Simulation summary

According to MACE-MPA-0 (machine-learned potential), Sr2CuSbO6 [Fm-3m, #225] (-1% uniaxial strain along [001]) has a strain energy E_s of 0.477 meV per atom and a longitudinal stress in uniaxial tension (+) or compression (−) of -1.232 GPa.